At the r²SCAN level, ordered Zn0.2Cd0.8S0.4Se0.6 (R3m) ((0001) plane strained biaxially by +2%, remaining dimensions unchanged) shows a lowest optical phonon frequency at Γ (imaginary shown as negative) of 27.03 cm^-1.